DFT results

With HSE06 hybrid DFT, we obtain for Ba2ZnAsBi (P21/m) a min. Bi–1NN distance of 2.795 Å and a maximum first-shell bond length around bismuth of 2.795 Å.

Calculations on BiSe2 (C2/m) with HSE06+D3 yield a min. Bi–1NN distance of 2.703 Å and a maximum first-shell bond length around bismuth of 2.987 Å.

With r2SCAN meta-GGA, we obtain for La4Bi3Te (P2/c) a min. Bi–1NN distance of 3.283 Å and a maximum first-shell bond length around bismuth of 3.318 Å.

Calculations on AgBi2S3Cl (P21/m) with DFT (PBEsol) yield a min. Bi–1NN distance of 2.601 Å and a maximum first-shell bond length around bismuth of 3.219 Å.

With r2SCAN meta-GGA, we obtain for In8Al2P8BiSb (Pm) a min. Bi–1NN distance of 2.661 Å and a maximum first-shell bond length around bismuth of 2.879 Å.